{"formula": "reaction RhCp(CO)2* → Rh(cyclo[CCHCHCHCH])(CO)2* + H* on Rh(111) precovered with 5.7 CO per nm²", "case": "simulation cell of 1.57 nm² in the surface plane", "xc": "optB88-vdW//rev-vdW-DF2", "remark": "the same calculation in rev-vdW-DF2 missed its lab check on clean surfaces' barriers; a ligand is bound by another atom than usual; an adsorbate's ring lies on the surface, and has nearly left its metal; the barrier may be too high, as the path starts above the reactants' lowest state", "reverse barrier height, Eb,rev, from products at infinite separation on the surface [eV]": 1.35}
{"formula": "O2(ads) → 2 O(ads) on the Ru(10-15) surface with a preadsorbed dmpd coverage of 1.2 nm⁻²", "case": "1.69 nm² cell, dmpd: 2,4-dimethylpentadienyl", "xc": "RPBE//rev-vdW-DF2", "reverse barrier height, Eb,rev, from products at infinite separation on the surface [eV]": 3.43}
{"formula": "the reaction H2O* → OH* + H* on Ir(111) precovered with 1.9 (Cp) per nm²", "case": "1.61 nm² cell", "xc": "optB88-vdW//rev-vdW-DF2", "remark": "the same calculation in rev-vdW-DF2 missed its lab check on clean surfaces' barriers; the layer has a lower arrangement that the search missed; counts from the reactant's rearranged layer; the top may be too high, as its layer is in a higher form than the reactant's", "reverse barrier height, Eb,rev, from products at infinite separation on the surface [eV]": 0.79, "apparent activation energy relative to the gas-phase reactant [eV]": 0.35}
{"formula": "CH3CH2OH* dissociation to CH3CHOH* + H* on O/Mo(110) with 10.7 O atoms/nm²", "case": "simulation cell of 1.12 nm² in the surface plane", "xc": "rev-vdW-DF2", "remark": "this method missed its lab check on clean surfaces' barriers; the layer rearranges into a lower form than its reference; the layer has a lower arrangement that the search missed", "reverse barrier height, Eb,rev, from products at infinite separation on the surface [eV]": 1.08}